First-principles data

Crystal; System; Theory; Remark; Result
bare 4H-SiC(11-20); C atom (bonded to H and 2 C, and to Si of the surface) of intact adsorbed acetylacetone (enol), coverage 0.93 per nm²; r2SCAN on r2SCAN+rVV10 geometries; at best metastable, as a reacted form is lower; "Q_Bader of C (ground state) -0.67 e; Q_Bader of C (final state, incl. core-hole charge) -1.26 e; adsorbate Bader electron gain in the core-hole state (overstates charge transfer) 0.47"
the gas-phase ion-pair formation e⁻ + MoCl3(NCMe)2 → MoCl3(NCMe)⁻ (rearranged) + MeCN⁺ + e⁻; NCMe: acetonitrile; PBE0-D3(BJ)//ωB97X-D3(BJ); not checked against measurements; thermochemical threshold at 0 K 10.34 eV